Calculated properties

r2SCAN+rVV10 run on Fm-3m Rh(111) on R-3c Al2O3(0001), fit 3 (remark: this method failed a lab check: work of separation) finished: work of separation = 1.36 J/m²